compound & space group & system & method & remark & quadrupole coupling eQVzz/h of ⁶⁷Zn [MHz] & net spin on the atom (in its Voronoi cell) [electrons] \\
\hline
wurtzite ZnO & P63mc & Re on Zn's site, charge +2, spin 3/2, about Cs symmetry, nucleus: Zn with 4 O at 1.92 to 2.09 Å, 3.06 Å from the atom with the most spin, mean of 2 alike & PBEsol on HSE06 geometries & another electronic state than HSE06's & 30.0 & 0.016 \\